Calculated properties

[WC] Fe2Ni (I4/mmm), Cr substituting for Fe, under -2% of biaxial strain in the (001) plane, 25% Cr (remark: doubtful): D(E) averaged from about 0.4 eV below to about 0.4 eV above E_F = 0.991 states/eV per atom, spin polarization near E_F = -37.68 %, net magnetic moment of the simulation cell (spin only) = 5.369 Bohr magnetons, largest local magnetic moment (spin contribution) = 2.279 Bohr magnetons
[DFT (PBEsol)] Zr3Ti3N4 (Cm, No. 8): D(E) averaged from about 0.4 eV below to about 0.4 eV above E_F = 0.618 states/eV per atom
[DFT (PBE)] NiPdSi2 (Pmn21, No. 31), In dopant on a Si site (InSi) (site 2 of 2), 1 out of 16: D(E) averaged from about 0.4 eV below to about 0.4 eV above E_F = 0.295 states/eV per atom
[DFT (PBEsol)] HfMoCN (P3m1), neutral Hf vacancy, 36-atom cell: D(E) averaged from about 0.4 eV below to about 0.4 eV above E_F = 0.327 states/eV per atom
[DFT (PBE)] TiHfGe2Si2 (F222, No. 22), Sc dopant on a Hf site (ScHf), 12.5% Sc-doped: D(E) averaged from about 0.4 eV below to about 0.4 eV above E_F = 0.362 states/eV per atom
[DFT (PBE)] Sn3Si5 (R3m, No. 160), In dopant on a Sn site (InSn) (site 1 of 3), 1 out of 12: D(E) averaged from about 0.4 eV below to about 0.4 eV above E_F = 0.113 states/eV per atom
[WC] In6Au4Rb (P-6m2, No. 187), Cu dopant on an Au site (CuAu) (9-fold site), 12.5% Cu-doped: D(E) averaged from about 0.4 eV below to about 0.4 eV above E_F = 0.335 states/eV per atom
[r2SCAN meta-GGA] HfZrC2 (P4/mmm), O substituting for C (next to 2 Hf and 4 Zr), 6.25% O: D(E) averaged from about 0.4 eV below to about 0.4 eV above E_F = 0.154 states/eV per atom
[r2SCAN+rVV10] TaNbSe2Te2 (P-6m2), Bi substituting for Se, 1 in 8 (remark: doubtful): D(E) averaged from about 0.4 eV below to about 0.4 eV above E_F = 0.773 states/eV per atom
[r2SCAN meta-GGA] AlB2 (P6/mmm, No. 191), Fe dopant on an Al site (FeAl), 1 out of 8: D(E) averaged from about 0.4 eV below to about 0.4 eV above E_F = 0.158 states/eV per atom
[r2SCAN meta-GGA] Sn2GeSi (P3m1), Bi substituting for Sn (next to 4 Sn), 6.25% Bi: D(E) averaged from about 0.4 eV below to about 0.4 eV above E_F = 0.169 states/eV per atom
[GFN1-xTB (tight binding)] Si3C (P-4m2, No. 115), neutral vacancy on the Si sublattice (VSi) (next to 4 Si), 32 atoms per supercell: D(E) averaged from about 0.4 eV below to about 0.4 eV above E_F = 0.085 states/eV per atom
[DFT-LDA] Al2Mg (P-3m1, No. 164), neutral vacancy on the Mg sublattice (VMg), 27 atoms per supercell: D(E) averaged from about 0.4 eV below to about 0.4 eV above E_F = 0.387 states/eV per atom
[r2SCAN meta-GGA] Cu2BaAs2 (I4/mmm, No. 139), Sb dopant on an As site (SbAs), 1 out of 10: D(E) averaged from about 0.4 eV below to about 0.4 eV above E_F = 0.434 states/eV per atom
[DFT (PBE)] GaBSb2 (R3m, No. 160), neutral vacancy on the Sb sublattice (VSb) (next to 1 B and 3 Ga), 28 atoms per supercell: D(E) averaged from about 0.4 eV below to about 0.4 eV above E_F = 0.173 states/eV per atom
[WC] Cd3Ta (P4/mmm, No. 123), Ti dopant on a Ta site (TiTa), biaxial ε_∥ = +0.5% on (001), doping level 1/8: D(E) averaged from about 0.4 eV below to about 0.4 eV above E_F = 0.443 states/eV per atom